Calculated properties

crystal & symmetry & case & functional & substitution energy [eV] \\
\hline
Zr$_{3}$CN$_{2}$ & P$\bar{3}$m1 & scandium-on-zirconium substitution (next to 6 N), 1 out of 12 & PBEsol & -0.43 \\